Calculated properties

K$_{2}$NbRuO$_{6}$ (P4/mmm) was studied in MACE-MPA-0 (machine-learned potential), where its bulk elastic modulus equals 160 GPa.
ordered TiSi$_{0.5}$Ge$_{0.5}$ (Pmmm) was studied in PET-OMAD-S (machine-learned potential), where its bulk elastic modulus equals 128 GPa.